DFT results

Compound	Symmetry	Theory	Remark	Result	experiment
Rb2LiPuBr5	Cmc2_1	r2SCAN+U	-	4p orbital population per Br atom (occupied states) 5.6; occupied Br 4p band centre relative to the VBM -4.86 eV	-
beta-copper divanadate	-	r2SCAN meta-GGA	-	energy above the convex hull 0.0 meV per atom; crystal binding energy relative to isolated atoms 5.25 eV atom⁻¹; ρ_calc 3.87 g/cm³	density = 3.869 g/cm³ (β (ziesite), calculated from X-ray cell)
PrPtSi	I41md	r2SCAN meta-GGA	-	lightness (L*) 75; redness (a*) 2; color parameter b* 17; C*ab 17	-
MgCrB4	I-4m2	r2SCAN meta-GGA	-	normalized volume derivative of the magnetic moment, (V/M)(dM/dV) 3.33; modulus of hydrostatic compression 196 GPa	-
CsCrP2O7	P2_1/c	r2SCAN+U	-	CBM effective mass 3.60 m₀	-
SrLaIr4Ge4	P4/mmm	r2SCAN meta-GGA	-	resistivity–mean free path product along the worst axis 27.8 ×10⁻¹⁶ Ω m²	-
LiY3GeS7	P6_3	r2SCAN meta-GGA	-	band gap Eg neglecting spin-orbit coupling (r2SCAN) 2.52 eV	-
Ca2ScCrO6	P2_1/c	r2SCAN+U	-	Nv at 300 K 9.5e+19 cm^-3; splitting between the top valence band and the next same-spin band 0.19 eV; energy distance to the opposite-spin VBM 0.68 eV	-
Ti2ZnGa3	Cmmm	r2SCAN meta-GGA	-	Ti 3d partial density of states at the Fermi level per eV per Ti atom 0.93; Zn 3d partial density of states at the Fermi level per eV per Zn atom 0.012; Ga 4s partial density of states at the Fermi level per eV per Ga atom 0.015; Ga 4p partial density of states at the Fermi level per eV per Ga atom 0.15	-
Mg3Ag2Zn2P4	P-3m1	r2SCAN meta-GGA	elastically unstable	single-crystal elastic constant C11 84.1 GPa; single-crystal elastic constant C12 131 GPa; single-crystal elastic constant C13 38.6 GPa; single-crystal elastic constant C33 105 GPa; single-crystal elastic constant C44 6.7 GPa; single-crystal elastic constant C14 2.3 GPa	-
Mg2RhGa3	C2/c	r2SCAN meta-GGA	-	absorption cross section per unit volume of a small sphere in water from 400 to 700 nm 11 μm²/μm³; absorption cross section per unit volume of a small sphere in water from 700 to 1350 nm 3.7 μm²/μm³	-
LaYbO3	Pnma	r2SCAN meta-GGA	-	magnetization M 0.20 μB/atom	-
Gd2S3-type scandium sesquioxide	-	r2SCAN meta-GGA	-	dNN(Sc–O) 2.05 angstrom	-
BaSrSn2Bi	Imm2	r2SCAN+rVV10	-	interband ε2 averaged over 800–2500 nm 12	-
AlB2-type manganese diboride	-	r2SCAN meta-GGA	-	resistivity–mean free path product along the worst axis 41.1 ×10⁻¹⁶ Ω m²	-
Sr2CrO4	P2_1/m	HSE06 hybrid DFT	-	largest sphere-integrated Cr moment magnitude 1.51 Bohr magnetons	-
PbInNpCl6	P-31c	r2SCAN+U	-	formation energy from the elements -1.71 eV atom⁻¹	-
Zn2SiO5	Imm2	r2SCAN meta-GGA	-	average QTAIM atomic volume of Zn 11.1 Å3; average QTAIM atomic volume of Si 2.8 Å3; average QTAIM atomic volume of O 15.5 Å3	-
La3YSe6	P2_1/c	r2SCAN + spin-orbit coupling	-	VB spin splitting 0.00 meV; coefficient α of the SOC-induced valence-band spin splitting 0.00 eV Å; conduction-band spin splitting 0.00 meV; spin-splitting coefficient αCB 0.00 eV Å	-
Ti2SnP	R3m	r2SCAN meta-GGA	-	spectral reflectance R(λ) at 450 nm 46 %; spectral reflectance R(λ) at 550 nm 49 %; spectral reflectance R(λ) at 633 nm 51 %; spectral reflectance R(λ) at 650 nm 51 %	-
Pb2HIO6	P1	r2SCAN meta-GGA	-	5p orbital population per I atom (occupied states) 1.5; occupied I 5p band centre relative to the VBM -5.86 eV; 2p orbital population per O atom (occupied states) 4.9; occupied O 2p band centre relative to the VBM -2.38 eV	-
Fe2Co2Ni5	C2/m	r2SCAN meta-GGA	-	magnetization M 1.46 μB/atom	-
CaRh2O6	P-31m	r2SCAN meta-GGA	-	energy above the convex hull 68 meV per atom; crystal binding energy relative to isolated atoms 4.65 eV atom⁻¹; ρ_calc 4.99 g/cm³	-
TlBa2LaSe4	P2/m	r2SCAN+rVV10 shifted to the HSE06 gap	-	theoretical energy difference ΔE (absorption onset minus band gap) 1.37 eV; direct-transition absorption onset at α = 10 × 10⁴ cm⁻¹ 3.10 eV; α at 589 nm (direct transitions only) 0.43 per μm; photovoltaic efficiency limit of a 0.5 μm film from direct optical transitions 6.6 %	-